First-principles data

rhombohedral ordered PbS<sub>0.6</sub>Te<sub>0.4</sub> [#166], (010) surface plane, 8.7 Å thin film
functional: GGA-PBEsol
surface energy: 0.3 J/m2

tetragonal V<sub>5</sub>MnRu<sub>4</sub> [#123], (101) surface plane, 11.5 Å thin film
functional: WC
remark: doubtful: it includes the strain energy of another functional's geometry
surface energy: 3.1 J/m2

cubic Cr [#229], (311) surface plane, 5.5 Å thin film
functional: HSE12s
remark: doubtful: it includes the strain energy of another functional's geometry
surface energy: 4.1 J/m2
expt.: Cr (bcc, Im-3m): mean surface energy = 2.2 J/m²

FeCo3Ni2 [P3m1], (11-20) surface, 6.1 Å film
functional: r²SCAN
surface energy: 2.5 J/m2

rhombohedral LiMgH<sub>3</sub> [#148], (11-20) surface plane, 9.9 Å thin film
functional: vdW-DF-cx
remark: doubtful: it includes the strain energy of another functional's geometry
surface energy: 0.7 J/m2

MoSi2-type Au<sub>2</sub>Al, (101) surface plane, 15.6 Å thin film
functional: r²SCAN
surface energy: 1.2 J/m2

monoclinic Ag<sub>2</sub>SiTe<sub>3</sub> [#9], (010) surface plane, 19.9 Å thin film
functional: r2SCAN+D3(BJ)-ATM
surface energy: 0.4 J/m2

hexagonal ScRuIn [#189], (10-10) surface plane, 10.9 Å thin film
functional: MS1
remark: doubtful: it includes the strain energy of another functional's geometry
surface energy: 1.5 J/m2

trigonal TiNi<sub>2</sub>Si<sub>6</sub> [#164], (10-10) surface plane, 12.8 Å thin film
functional: TM
remark: doubtful: it includes the strain energy of another functional's geometry
surface energy: 1.7 J/m2

Cu3Au-type MnNi<sub>3</sub>, (311) surface plane, 5.3 Å thin film
functional: r²SCAN
surface energy: 2.5 J/m2

Sr2Pd2Ga [Immm], (100) surface, 6.5 Å film
functional: GGA-PBEsol
surface energy: 0.8 J/m2

tetragonal Sc<sub>5</sub>Al<sub>3</sub> [#139], (100) surface plane, 10.9 Å thin film
functional: r2SCAN+rVV10
surface energy: 1.5 J/m2

trigonal In<sub>6</sub>N<sub>3</sub>PAs<sub>2</sub> [#157], (10-10) surface plane, 5.8 Å thin film
functional: r2SCAN+D4
surface energy: 0.6 J/m2

α-PbO<sub>2</sub> [#60], (010) surface plane, 14.8 Å thin film
functional: DFT-LDA
remark: doubtful: it includes the strain energy of another functional's geometry
surface energy: 1.2 J/m2

tetragonal VHfTaC<sub>3</sub> [#107], (110) surface plane, 8.8 Å thin film
functional: r²SCAN
surface energy: 1.4 J/m2

D0a MoNi<sub>3</sub>, (001) surface plane, 13.2 Å thin film
functional: PET-OMat-S (machine-learned potential)
surface energy: 2.7 J/m2

CoAl2TeO8 [Cmmm], (010) surface, 9.5 Å film
functional: GGA-PBEsol
surface energy: 0.7 J/m2

tetragonal ordered Ta<sub>0.2</sub>Nb<sub>0.8</sub>Mn [#123], (101) surface plane, 11.9 Å thin film
functional: MACE-MPA-0 (machine-learned potential)
surface energy: 2.6 J/m2

rhombohedral AgGaTe<sub>2</sub> [#160], (11-20) surface plane, 11.1 Å thin film
functional: PET-MAD-S 1.6 (machine-learned potential)
surface energy: 0.2 J/m2

orthorhombic Cu<sub>6</sub>Zn<sub>5</sub>Al [#65], (010) surface plane, 12.6 Å thin film
functional: HSE
remark: doubtful: it includes the strain energy of another functional's geometry
surface energy: 1.2 J/m2

rhombohedral Sc<sub>2</sub>Pd<sub>3</sub>Sn<sub>2</sub> [#160], (11-20) surface plane, 9.1 Å thin film
functional: HISS
remark: doubtful: it includes the strain energy of another functional's geometry
surface energy: 1.3 J/m2

tetragonal HfNiSi<sub>2</sub> [#129], (100) surface plane, 14.6 Å thin film
functional: PET-OMat-S (machine-learned potential)
surface energy: 1.9 J/m2

tetragonal YbNi<sub>4</sub>As<sub>2</sub> [#136], (001) surface plane, 7.4 Å thin film
functional: HSE
remark: doubtful: it includes the strain energy of another functional's geometry
surface energy: 1.6 J/m2

tetragonal PuOF [#129], (100) surface plane, 7.8 Å thin film
functional: SevenNet-l3i5 (machine-learned potential)
surface energy: 0.6 J/m2

hcp Ag, (10-11) surface plane, 10.9 Å thin film
functional: EAM (force field)
surface energy: 0.7 J/m2
expt.: Ag (Fm-3m): mean surface energy = 1.12 J/m² (at the melting point)

orthorhombic ordered Mg<sub>0.5</sub>Zn<sub>0.5</sub>S [#62], (010) surface plane, 7.3 Å thin film
functional: GGA-PBEsol
remark: doubtful: the cells may differ in a second way, such as a distortion that only some of them made, so their differences needn't come from the stated change
surface energy: 0.5 J/m2

tetragonal CaPt<sub>3</sub>Si [#107], (100) surface plane, 8.0 Å thin film
functional: SevenNet-l3i5 (machine-learned potential)
surface energy: 1.3 J/m2

hcp Hf [#194], (0001) surface plane, 10.0 Å thin film
functional: r²SCAN
surface energy: 1.9 J/m2

hexagonal CaPtAl [#189], (10-10) surface plane, 5.9 Å thin film
functional: MS1
remark: doubtful: it includes the strain energy of another functional's geometry
surface energy: 1.0 J/m2

hexagonal TaCu<sub>2</sub> [#191], (11-20) surface plane, 6.3 Å thin film
functional: GGA-PBEsol
surface energy: 2.5 J/m2

rhombohedral ordered Mg<sub>0.8</sub>Zn<sub>0.2</sub>Se [#160], (11-20) surface plane, 8.3 Å thin film
functional: GGA-PBEsol
surface energy: 0.5 J/m2

orthorhombic VPt<sub>5</sub>Ni<sub>6</sub> [#71], (001) surface plane, 16.9 Å thin film
functional: HSE
remark: doubtful: it includes the strain energy of another functional's geometry
surface energy: 2.0 J/m2